Calculated properties

r2SCAN-D4/SMD//B3LYP-D4 with no outer waters run on aqueous conversion of [MnCl(OH)(H2O)4]⁺ (octahedral, quintet) to [MnCl(OH)(H2O)3]⁺ (square pyramidal, quintet), H₂O(l) used to balance the equation (remark: not checked against measurements) finished: standard Gibbs energy change at 25 °C = 6.7 kJ/mol
ωB97M-V/SMD//B3LYP-D4 with 12 explicit outer waters and a learned potential's vibrations run on the aqueous conversion of [Co(C6H4O2)(OH)(H2O)]⁻ (tetrahedral, quartet, ligand bound by 2 phenolic O) to [Co(C6H4O2)(OH)(H2O)2]⁻ (square pyramidal, quartet, ligand bound by 2 phenolic O), balanced by liquid water; ligand, in any protonation state: catecholate (remark: not checked against measurements; unsure by about 10 kJ/mol) finished: standard Gibbs energy change at 25 °C = 3.0 kJ/mol
r2SCAN-D4/SMD//B3LYP-D4 with no outer waters run on the aqueous conversion of [ZrCl2(OH)3(H2O)]⁻ (octahedral, singlet) to [ZrCl2(OH)3]⁻ (trigonal bipyramidal, singlet), balanced by liquid water (remark: not checked against measurements) finished: standard Gibbs energy change at 25 °C = 14.7 kJ/mol
r2SCAN-D4/SMD//B3LYP-D4 with no outer waters run on the aqueous conversion of [Fe(C2H8N2)(OH)(H2O)3]²⁺ (octahedral, sextet, ligand bound by 2 amine N) to [Fe(C2H9N2)(OH)2(H2O)3]²⁺ (octahedral, sextet, ligand bound by 1 amine N, protonated at amine N), balanced by liquid water; ligand, in any protonation state: ethylenediamine (remark: not checked against measurements) finished: standard Gibbs energy change at 25 °C = 11.2 kJ/mol
ωB97M-V/SMD//B3LYP-D4 with no outer waters run on the aqueous conversion of [Ba(C5H7O2)(H2O)7]⁺ (distorted tricapped trigonal prismatic, singlet, ligand bound by 2 carbonyl O) to [Ba(C5H7O2)(H2O)6]⁺ (dodecahedral, singlet, ligand bound by 2 carbonyl O), balanced by liquid water; ligand, in any protonation state: acetylacetonate (remark: not checked against measurements) finished: standard Gibbs energy change at 25 °C = -0.2 kJ/mol
ωB97M-V/SMD//B3LYP-D4 with 12 explicit outer waters and a learned potential's vibrations run on aqueous conversion of [Ce(C5H7O2)(OH)(H2O)5]⁺ (dodecahedral, doublet, ligand bound by 2 carbonyl O) to [Ce(C5H7O2)(OH)(H2O)5]⁺ (square antiprismatic, doublet, ligand bound by 2 carbonyl O), ligand, in any protonation state: acetylacetonate (remark: not checked against measurements; unsure by about 10 kJ/mol) finished: standard Gibbs energy change at 25 °C = 12.0 kJ/mol
r2SCAN-D4/SMD//B3LYP-D4 with no outer waters run on aqueous conversion of [Co(C3H2O4)(H2O)4]⁺ (octahedral, singlet, ligand bound by 2 carboxyl O) to [Co(C3H3O4)(OH)(H2O)4]⁺ (octahedral, quintet, ligand bound by 1 carboxyl O, protonated at carboxyl O), balanced by liquid water; ligand, in any protonation state: malonate (remark: not checked against measurements) finished: standard Gibbs energy change at 25 °C = 45.8 kJ/mol
PBE0-D3(BJ)/SMD//B3LYP-D4 with no outer waters run on aqueous conversion of [YF4(OH)(H2O)2]²⁻ (pentagonal bipyramidal, singlet) to [YF4(OH)(H2O)]²⁻ (octahedral, singlet), H₂O(l) used to balance the equation (remark: not checked against measurements) finished: standard Gibbs energy change at 25 °C = -16.7 kJ/mol
ωB97M-V/SMD//B3LYP-D4 with no outer waters run on aqueous conversion of [Y(OH)3(H2O)4] (capped octahedral, singlet) to [Y(OH)3(H2O)3] (octahedral, singlet), H₂O(l) used to balance the equation (remark: not checked against measurements) finished: standard Gibbs energy change at 25 °C = -18.1 kJ/mol
ωB97M-V/SMD//B3LYP-D4 with no outer waters run on aqueous conversion of [CeF4(OH)(H2O)]²⁻ (octahedral, doublet) to [CeF4(OH)]²⁻ (trigonal bipyramidal, doublet), H₂O(l) used to balance the equation (remark: not checked against measurements) finished: standard Gibbs energy change at 25 °C = -2.3 kJ/mol
r2SCAN-D4/SMD//B3LYP-D4 with no outer waters run on the aqueous conversion of [Ca(OH)2(H2O)6] (distorted dodecahedral, singlet) to [Ca(OH)2(H2O)4] (octahedral, singlet), balanced by liquid water (remark: not checked against measurements) finished: standard Gibbs energy change at 25 °C = 14.2 kJ/mol
PBE0-D3(BJ)/SMD//B3LYP-D4 with no outer waters run on aqueous conversion of [TeCl2(OH)2(H2O)] (distorted square pyramidal, singlet) to [TeCl2(OH)2] (seesaw, singlet), H₂O(l) used to balance the equation (remark: not checked against measurements) finished: standard Gibbs energy change at 25 °C = -4.7 kJ/mol
LC-ωPBE-D3(BJ)/SMD//B3LYP-D4 with no outer waters run on aqueous conversion of [Fe(C3H4N2)(OH)(H2O)4]⁺ (octahedral, quintet, ligand bound by 1 ring N, protonated at ring N) to [Fe(C3H4N2)(OH)(H2O)2]⁺ (tetrahedral, quintet, ligand bound by 1 ring N, protonated at ring N), balanced by liquid water; ligand, in any protonation state: imidazole (remark: not checked against measurements) finished: standard Gibbs energy change at 25 °C = -11.6 kJ/mol
LC-ωPBE-D3(BJ)/SMD//B3LYP-D4 with no outer waters run on aqueous conversion of [Zr(OH)(H2O)6]³⁺ (pentagonal bipyramidal, singlet) to [Zr(OH)(H2O)7]³⁺ (dodecahedral, singlet), H₂O(l) used to balance the equation (remark: not checked against measurements) finished: standard Gibbs energy change at 25 °C = 0.6 kJ/mol
LC-ωPBE-D3(BJ)/SMD//B3LYP-D4 with no outer waters run on aqueous conversion of [Cu(C6H4O2)(H2O)2] (distorted tetrahedral, doublet, ligand bound by 2 phenolic O) to [Cu(C6H4O2)(H2O)] (T-shaped, doublet, ligand bound by 2 phenolic O), balanced by liquid water; ligand, in any protonation state: catecholate (remark: not checked against measurements; a ligand is largely a radical, so the oxidation state is only formal) finished: standard Gibbs energy change at 25 °C = -13.5 kJ/mol
LC-ωPBE-D3(BJ)/SMD//B3LYP-D4 with no outer waters run on aqueous conversion of [WO2(C6H5O3)(OH)(H2O)] (distorted octahedral, singlet, ligand bound by 1 carbonyl O and 1 phenolic O) to [WO2(C6H5O3)(OH)] (trigonal bipyramidal, singlet, ligand bound by 1 carbonyl O and 1 phenolic O), balanced by liquid water; ligand, in any protonation state: maltolate (remark: not checked against measurements) finished: standard Gibbs energy change at 25 °C = 8.3 kJ/mol
PBE0-D3(BJ)/SMD//B3LYP-D4 with no outer waters run on the aqueous conversion of [Sr(C2H4NO2)(H2O)7]⁺ (dodecahedral, singlet, ligand bound by 1 carboxyl O) to [Sr(C2H4NO2)(H2O)6]⁺ (square antiprismatic, singlet, ligand bound by 1 amine N and 1 carboxyl O), balanced by liquid water; ligand, in any protonation state: glycinate (remark: not checked against measurements) finished: standard Gibbs energy change at 25 °C = 6.2 kJ/mol
LC-ωPBE-D3(BJ)/SMD//B3LYP-D4 with no outer waters run on aqueous conversion of [Pb(C3H4N2)(H2O)3]²⁺ (distorted seesaw, singlet, ligand bound by 1 ring N, protonated at ring N) to [Pb(C3H4N2)(H2O)5]²⁺ (pentagonal pyramidal, singlet, ligand bound by 1 ring N, protonated at ring N), balanced by liquid water; ligand, in any protonation state: imidazole (remark: not checked against measurements) finished: standard Gibbs energy change at 25 °C = 21.2 kJ/mol
r2SCAN-D4/SMD//B3LYP-D4 with no outer waters run on aqueous conversion of [Pb(C6H5O7)(H2O)2]⁻ (roughly square pyramidal, singlet, ligand bound by 1 alcohol OH and 2 carboxyl O, protonated at coordinated alcohol O) to [Pb(C6H5O7)(H2O)]⁻ (seesaw, singlet, ligand bound by 1 alcohol OH and 2 carboxyl O, protonated at coordinated alcohol O), balanced by liquid water; ligand, in any protonation state: citrate (remark: not checked against measurements) finished: standard Gibbs energy change at 25 °C = -1.3 kJ/mol
LC-ωPBE-D3(BJ)/SMD//B3LYP-D4 with no outer waters run on aqueous conversion of [Pb(HPO4)(H2O)3] (distorted pyramidal, with the ion at the apex, singlet, ligand bound by 1 phosphoryl O, protonated at phosphoryl O) to [Pb(HPO4)(H2O)2] (trigonal pyramidal, singlet, ligand bound by 1 phosphoryl O, protonated at phosphoryl O), balanced by liquid water; ligand, in any protonation state: phosphate (remark: not checked against measurements) finished: standard Gibbs energy change at 25 °C = -9.9 kJ/mol
ωB97M-V/SMD//B3LYP-D4 with no outer waters run on the aqueous conversion of [WOCl2(OH)(H2O)2] (distorted octahedral, doublet) to [WOCl2(OH)(H2O)] (square pyramidal, doublet), balanced by liquid water (remark: not checked against measurements) finished: standard Gibbs energy change at 25 °C = 20.4 kJ/mol
ωB97M-V/SMD//B3LYP-D4 with 12 explicit outer waters and a learned potential's vibrations run on aqueous conversion of [Hg(C2H5NO2)(OH)(H2O)]⁺ (seesaw, singlet, ligand bound by 1 amine N and 1 carboxyl O, protonated at carboxyl O) to [Hg(C2H5NO2)(OH)]⁺ (linear, singlet, ligand bound by 1 carboxyl O, protonated at amine N), balanced by liquid water; ligand, in any protonation state: glycinate (remark: not checked against measurements; unsure by about 10 kJ/mol) finished: standard Gibbs energy change at 25 °C = 21.0 kJ/mol
ωB97M-V/SMD//B3LYP-D4 with 12 explicit outer waters and a learned potential's vibrations run on aqueous conversion of [CoCl4(OH)]²⁻ (trigonal bipyramidal, quintet) to [CoCl4(OH)(H2O)]²⁻ (octahedral, quintet), H₂O(l) used to balance the equation (remark: not checked against measurements; unsure by about 10 kJ/mol) finished: standard Gibbs energy change at 25 °C = 20.0 kJ/mol
PBE0-D3(BJ)/SMD//B3LYP-D4 with no outer waters run on aqueous conversion of [TiO(C2H3O2)(OH)2(H2O)2]⁻ (distorted octahedral, singlet, ligand bound by 1 carboxyl O) to [TiO(C2H3O2)(OH)2]⁻ (tetrahedral, singlet, ligand bound by 1 carboxyl O), balanced by liquid water; ligand, in any protonation state: acetate (remark: not checked against measurements) finished: standard Gibbs energy change at 25 °C = -16.4 kJ/mol
PBE0-D3(BJ)/SMD//B3LYP-D4 with no outer waters run on aqueous conversion of [NbOF(OH)3(H2O)]⁻ (distorted octahedral, singlet) to [NbO2F(OH)]⁻ (tetrahedral, singlet), H₂O(l) used to balance the equation (remark: not checked against measurements) finished: standard Gibbs energy change at 25 °C = 8.7 kJ/mol
LC-ωPBE-D3(BJ)/SMD//B3LYP-D4 with no outer waters run on aqueous conversion of [Ta(O2)3(H2O)2]⁻ (distorted dodecahedral, singlet, ligand bound by 6 O) to [Ta(HO2)(O2)2(OH)(H2O)]⁻ (dodecahedral, singlet, ligand bound by 5 O and 1 OH, protonated at coordinated O), balanced by liquid water; ligand, in any protonation state: peroxide (remark: not checked against measurements) finished: standard Gibbs energy change at 25 °C = 0.3 kJ/mol
LC-ωPBE-D3(BJ)/SMD//B3LYP-D4 with no outer waters run on the aqueous conversion of [Pb(NH3)(OH)(H2O)2]⁺ (distorted seesaw, singlet) to [Pb(NH3)(OH)(H2O)]⁺ (trigonal pyramidal, singlet), balanced by liquid water (remark: not checked against measurements) finished: standard Gibbs energy change at 25 °C = -4.4 kJ/mol
PBE0-D3(BJ)/SMD//B3LYP-D4 with no outer waters run on aqueous conversion of [WO2(C2HO4)(C2H2O4)(OH)(H2O)] (distorted octahedral, singlet, ligand bound by 2 carboxyl O, protonated at carboxyl O ×3) to [WO2(C2HO4)(C2H2O4)(OH)] (octahedral, singlet, ligand bound by 3 carboxyl O, protonated at carboxyl O ×3), balanced by liquid water; ligand, in any protonation state: oxalate (remark: not checked against measurements) finished: standard Gibbs energy change at 25 °C = -6.9 kJ/mol
ωB97M-V/SMD//B3LYP-D4 with no outer waters run on aqueous conversion of [Sn(C2H6O7P2)(OH)2(H2O)2] (octahedral, singlet, ligand bound by 2 phosphoryl O, protonated at alcohol O and phosphoryl O ×2) to [Sn(C2H7O7P2)(OH)3(H2O)2] (octahedral, singlet, ligand bound by 1 phosphoryl O, protonated at alcohol O and phosphoryl O ×3), balanced by liquid water; ligand, in any protonation state: 1-hydroxyethane-1,1-diphosphonate (remark: not checked against measurements) finished: standard Gibbs energy change at 25 °C = 29.3 kJ/mol
LC-ωPBE-D3(BJ)/SMD//B3LYP-D4 with no outer waters run on the aqueous conversion of [Zr(C5H7O2)(OH)(H2O)4]²⁺ (pentagonal bipyramidal, singlet, ligand bound by 2 carbonyl O) to [Zr(C5H7O2)(OH)(H2O)5]²⁺ (dodecahedral, singlet, ligand bound by 2 carbonyl O), balanced by liquid water; ligand, in any protonation state: acetylacetonate (remark: not checked against measurements) finished: standard Gibbs energy change at 25 °C = 16.5 kJ/mol
ωB97M-V/SMD//B3LYP-D4 with no outer waters run on aqueous conversion of [WO2(C3H2O4)(OH)2]²⁻ (distorted octahedral, singlet, ligand bound by 2 carboxyl O) to [WO3(C3H2O4)]²⁻ (trigonal bipyramidal, singlet, ligand bound by 2 carboxyl O), balanced by liquid water; ligand, in any protonation state: malonate (remark: not checked against measurements) finished: standard Gibbs energy change at 25 °C = 16.2 kJ/mol
PBE0-D3(BJ)/SMD//B3LYP-D4 with no outer waters run on the aqueous conversion of [FeF(OH)(H2O)4] (octahedral, quintet) to [FeF(OH)(H2O)2] (tetrahedral, quintet), balanced by liquid water (remark: not checked against measurements) finished: standard Gibbs energy change at 25 °C = -9.2 kJ/mol